First-principles data

According to r²SCAN+rVV10, I-42m Cu2CdGeSe4(001) on Pnma Sb2Se3(100) has a work of separation W_sep of 0.33 J/m^2, a shortest film–substrate distance of 2.41 Å and an interfacial dipole shift of 0.35 eV.
According to HSE06 + spin-orbit coupling, the MgS–Cd0.5Zn0.5S heterointerface (substrate: GaAs(001)) has an E_c(Cd0.5Zn0.5S) - E_c(MgS) of -1.023 eV, an E_v(MgS) - E_v(Cd0.5Zn0.5S) of -0.946 eV, a theoretical band gap E_g of MgS of 4.534 eV and a theoretical band gap E_g of Cd0.5Zn0.5S of 2.565 eV.
According to DFT-r2SCAN, F as an interstitial at the interface of GaAs on Ge(110) (1.46×10¹⁴ per cm²) has a segregation energy from bulk Ge of -0.31 eV, an E_seg (relative to bulk GaAs) of -0.12 eV and a partitioning energy (bulk GaAs minus bulk Ge) of -0.19 eV.
According to DFT-r2SCAN, ReB2 on top of β-Ga2O3(-201) has an interface energy per unit area of 0.81 J/m^2.
At the r²SCAN+rVV10 level, the TaN(10-11) [P-62m]/ZrSe3(001) interface shows a shortest film–substrate distance of 2.59 Å and an interfacial dipole shift of -0.80 eV.
According to HSE06 + spin-orbit coupling, the MgSe0.3125S0.6875–Ge heterointerface (substrate: Ge(110)) has an E_v(MgSe0.3125S0.6875) - E_v(Ge) of -2.833 eV, a theoretical band gap E_g of MgSe0.3125S0.6875 of 3.992 eV and a theoretical band gap E_g of Ge of 0.716 eV.
At the r²SCAN with hybrid band edges level, a film of a-LaO1.29N0.14 on InGaAs2 (remark: a learned potential made the glass; this method failed its lab check) shows an electron tunneling barrier of 2.419 eV and a hole tunneling barrier of 0.979 eV.
At the HSE06 with r²SCAN's spin-orbit shift level, the SnSb2Te4/PtTe2 vdW heterojunction shows a theoretical band gap E_g of PtTe2 of 0.646 eV and a theoretical band gap E_g of SnSb2Te4 of 0.585 eV.
At the DFT-r2SCAN level, Zr5Si3 on top of AlGaN2(000-1) shows an interface energy per unit area of 0.60 J/m^2.
At the DFT-r2SCAN level, Zr3Si on amorphous ZrO2 (remark: a learned potential made the glass) shows a vacuum work function of the separated metal slab of 3.455 eV and a W_sep (unrelaxed) of 3.906 J/m^2.
According to DFT-r2SCAN, a-ZrO2 with a crystalline Tc3Ta overlayer, with 7 O/nm² at the interface (remark: a learned potential made the glass; this method failed its lab check) has an effective work function of the metal on the dielectric of 4.555 eV.
At the r²SCAN+rVV10 level, Fddd TiGe2(111) on P4/nmm PrOI(001) shows a shortest film–substrate distance of 3.63 Å and an interfacial dipole shift of 0.22 eV.
According to r²SCAN+rVV10, I-42m Cu2ZnSiTe4(110) on R3m MoS2(0001) has a work of separation W_sep of 0.30 J/m^2, a shortest film–substrate distance of 2.24 Å and an interfacial dipole shift of 0.14 eV.
At the DFT-r2SCAN level, ScNi on top of α-Ga2O3(0001) shows an interface energy per unit area of -5.10 J/m^2.
At the r²SCAN+rVV10 level, a stack of two ZnCl2 monolayers (remark: this method failed a lab check: normal stiffness) shows an interlayer normal stiffness of 39.0 GPa/nm.
At the r²SCAN+rVV10 with HSE06 band edges level, Pnma IrGe(001) on P63mc ZnO(11-20) (remark: this method failed a lab check: a barrier's change between two metals on one substrate) shows an E_c − E_F at the interface of 0.25 eV and an E_F − E_v at the interface of 2.27 eV.